## MgSnVF$_{6}$ (P-31c, No. 163)
r2SCAN+U results
volume: 14.1 Å³ per atom

## LaMg$_{4}$Si$_{2}$ (P4$_{2}$/mnm, No. 136)
DFT-r2SCAN results
volume: 21.8 Å³ per atom

## ZnPtTeO6 (P42nm)
DFT-r2SCAN results
mean electron effective mass: 0.50 electron masses

## Ce2MnO2Te2 (C2/m)
DFT-r2SCAN results
net magnetic moment: 0.00 μB per atom

## RbCuMnS$_{2}$ (I-4m2, No. 119)
DFT-r2SCAN results
hole mass (in the ab plane): 1.0 m_e

## MgCdPo2 (R3m)
r2SCAN+rVV10 results
energy above hull: 4 meV/atom
cohesive energy: 2.52 eV/atom
density: 6.22 g/cm³
formation energy with spin-orbit coupling: -0.417 eV/atom

## Cs$_{3}$Ag$_{3}$Bi$_{2}$ (R-3m, No. 166)
r2SCAN+rVV10 results
formation energy: -0.33 eV per atom

## MgNbPd$_{6}$ (P4/mmm, No. 123)
DFT-r2SCAN results
electrons per atom (filled shells, Nb 4d): 3.9
band centre from the Fermi level (filled shells, Nb 4d): -3.16 eV
electrons per atom (filled shells, Pd 4d): 9.3
band centre from the Fermi level (filled shells, Pd 4d): -2.89 eV

## Sc6RuIn2 (P-62m)
DFT-r2SCAN results
volume: 22.6 Å³ per atom

## Ba$_{2}$Cu$_{2}$Te$_{2}$S (C2/m, No. 12)
r2SCAN+rVV10 results
electrons per atom (filled shells, Ba 5p): 6.0
band centre from the valence band top (filled shells, Ba 5p): -13.54 eV
electrons per atom (filled shells, Cu 3d): 9.8
band centre from the valence band top (filled shells, Cu 3d): -2.10 eV
electrons per atom (filled shells, Te 5s): 1.8
band centre from the valence band top (filled shells, Te 5s): -11.13 eV

## BaSnOTe (Pnma, No. 62)
r2SCAN+rVV10 results
mean Bader basin volume (Ba): 26.2 Å³
mean Bader basin volume (Sn): 25.6 Å³
mean Bader basin volume (O): 16.0 Å³
mean Bader basin volume (Te): 43.6 Å³

## LaMoMnSi$_{2}$ (I-4m2, No. 119)
DFT-r2SCAN results
site moments (La): -0.16 μB
site moments (Mo): -0.60 μB
site moments (Mn): 3.37 μB
site moments (Si): -0.05 μB